First-principles data

r2SCAN gives SnPt₂Np₂ (space group P4/mbm, No. 127) an electronic density of states near the Fermi level (within about 0.2 eV) of 0.940 states/eV per atom, a spin polarisation near the Fermi level of 45.60 % and a maximum site-projected spin moment of 3.637 Bohr magnetons.
BEEF-vdW gives GaInAg₂La₄ (space group R-3m, No. 166) an electronic density of states near the Fermi level (within about 0.2 eV) of 1.105 states/eV per atom.
PBEsol predicts that In₄HgPd (space group P4/mmm, No. 123) (on the lattice of PdZnIn4) has an electronic density of states near the Fermi level (within about 0.2 eV) of 0.338 states/eV per atom, a Hill shear modulus of 25.98 GPa, a Young's modulus E in the Hill approximation of 71.28 GPa, an elastic stiffness coefficient c11 of 133.4 GPa, an elastic stiffness coefficient c12 of 73.07 GPa and an elastic stiffness coefficient c13 of 76.18 GPa.
LDA gives Au₃AgPd₂Cr₂ (space group Fmmm, No. 69) an electronic density of states near the Fermi level (within about 0.2 eV) of 0.572 states/eV per atom, a spin polarisation near the Fermi level of 78.71 % and a maximum site-projected spin moment of 3.571 Bohr magnetons.
r2SCAN gives TaHfBa₂O₆ (space group P4/mmm, No. 123) an electronic density of states near the Fermi level (within about 0.2 eV) of 0.244 states/eV per atom, a Hill shear modulus of 99.68 GPa, a Young's modulus E in the Hill approximation of 253.5 GPa, an elastic stiffness coefficient c11 of 312.2 GPa, an elastic stiffness coefficient c12 of 146.7 GPa and an elastic stiffness coefficient c13 of 95.94 GPa.
N12 predicts that CsCl-type iron monosilicide (-1.5% uniaxial strain along [001]) has an electronic density of states near the Fermi level (within about 0.2 eV) of 0.384 states/eV per atom, an E(ε) − E(0) of 3.244 meV per atom and an axial stress under uniaxial loading (tensile positive) of -6.200 GPa.
PBEsol predicts that hafnium sesquioxide (Hf₂O₃) (space group C2/m, No. 12) (+1.5% uniaxial strain along [010], other dimensions held) has an electronic density of states near the Fermi level (within about 0.2 eV) of 0.377 states/eV per atom, an E(ε) − E(0) of 2.488 meV per atom and an axial stress under uniaxial loading (tensile positive) of 4.061 GPa.
PBEsol predicts that Cr2Mn (space group C2/m) (-1.5% biaxial strain in the (010) plane) has an electronic density of states near the Fermi level (within about 0.2 eV) of 1.194 states/eV per atom, an E(ε) − E(0) of 8.447 meV per atom and a direction-averaged in-plane stress σ_ip (positive for tension) of -8.504 GPa.
SG4 gives TaNb3B4 (space group Pm-3m) (-0.8% uniaxial strain along [110]) an electronic density of states near the Fermi level (within about 0.2 eV) of 0.213 states/eV per atom, an E(ε) − E(0) of 0.932 meV per atom and an axial stress under uniaxial loading (tensile positive) of -2.991 GPa.
r2SCAN predicts that Ni₇Mn (space group P-6m2, No. 187) has an electronic density of states near the Fermi level (within about 0.2 eV) of 1.103 states/eV per atom, a spin polarisation near the Fermi level of -72.80 % and a maximum site-projected spin moment of 3.633 Bohr magnetons.
PBEsol predicts that Ag₄Au₅Sb (space group P3m1, No. 156) has an electronic density of states near the Fermi level (within about 0.2 eV) of 0.271 states/eV per atom.
r2SCAN predicts that CoPdN3 (space group R3c) has an electronic density of states near the Fermi level (within about 0.2 eV) of 0.490 states/eV per atom.